First-principles data

- C14H28CuN2O12S2 (No. 2): r2SCAN+rVV10 field gradient Vzz (N) 2.54 ×10²¹ V/m², field gradient's asymmetry (N) 0.24, quadrupole coupling size (N) 1.25 MHz, highest NQR line (N) 1.02 MHz, field gradient Vzz (Cu) -16.4 ×10²¹ V/m², field gradient's asymmetry (Cu) 0.06
- Pr2SiO4Te (Pbcm): DFT-r2SCAN (remark: 4f levels left out) energy above hull 0.0 meV/atom, density 6.34 g/cm³, formation energy with spin-orbit coupling -3.145 eV/atom [lab value: Pr2SiO4Te (β, monoclinic): density 5.981 g/cm³ (single crystal, calculated from X-ray cell)]
- BaCCuF2O3 (No. 57): DFT-r2SCAN field gradient Vzz (Ba) -1.05 ×10²¹ V/m², field gradient's asymmetry (Ba) 0.33, quadrupole coupling size (Ba) 5.98 MHz, highest NQR line (Ba) 3.04 MHz, field gradient Vzz (Cu) -15.3 ×10²¹ V/m², field gradient's asymmetry (Cu) 0.11
- C19H12BrN (No. 2): r2SCAN+rVV10 shifted to the HSE06 gap refractive index at long wavelengths 1.98, electronic permittivity 3.92, refractive index at 589 nm 2.09, birefringence at long wavelengths 0.516, birefringence at 589 nm 0.653, Abbe number 10